| Crystal | Symmetry | Theory | ΔEf [eV/atom] | experimental value |
|---|---|---|---|---|
| Cu2SeS4 | No. 5 | DFT (PBE) | 0.04 | - |
| cesium calcium chromium fluoride (Cs2CaCrF6) | No. 123 | r2SCAN+U | -3.29 | - |
| manganese cobalt boride (MnCoB) | No. 46 | r2SCAN meta-GGA | -0.29 | - |
| intermetallic AuCd2 | No. 225 | r2SCAN meta-GGA | -0.19 | - |
| calcium vanadium boride (CaV2B6) | No. 191 | DFT (PBE) | -0.57 | - |
| CoNi5Cu | Cm | r2SCAN meta-GGA | 0.04 | - |
| Cs2AgCuO2 | Amm2 | r2SCAN meta-GGA | -0.95 | - |
| B1 zirconium carbide | - | DFT (PBE) | -0.86 | formation enthalpy = -1.05 eV/atom (298 K) |